Calculated properties

1. ZrTi2 in Cmcm: r2SCAN bare plasma frequency ω_pl 3.36 eV, Fermi velocity v_F (rms) 3.20 ×10⁵ m/s, ρ_0 × λ 14.7 ×10⁻¹⁶ Ω m², ω_p,min 2.72 eV, maximum Drude plasma frequency 3.78 eV, resistivity–mean free path product along the best axis 10.6 ×10⁻¹⁶ Ω m²
2. YPd4CuSn2 in R-3m: r2SCAN bare plasma frequency ω_pl 5.18 eV, Fermi velocity v_F (rms) 6.43 ×10⁵ m/s, ρ_0 × λ 12.4 ×10⁻¹⁶ Ω m², ω_p,min 3.74 eV, maximum Drude plasma frequency 5.77 eV, resistivity–mean free path product along the best axis 10.3 ×10⁻¹⁶ Ω m²
3. Ta4Fe5Zn in P4/mmm: r2SCAN bare plasma frequency ω_pl 2.43 eV, Fermi velocity v_F (rms) 2.55 ×10⁵ m/s, ρ_0 × λ 25.4 ×10⁻¹⁶ Ω m², ω_p,min 0.77 eV, maximum Drude plasma frequency 2.93 eV, resistivity–mean free path product along the best axis 17.7 ×10⁻¹⁶ Ω m²
4. AgZr4S8 in R-3m: r2SCAN bare plasma frequency ω_pl 2.09 eV, Fermi velocity v_F (rms) 3.03 ×10⁵ m/s, ρ_0 × λ 35.7 ×10⁻¹⁶ Ω m², ω_p,min 0.80 eV, maximum Drude plasma frequency 2.49 eV, resistivity–mean free path product along the best axis 25.2 ×10⁻¹⁶ Ω m²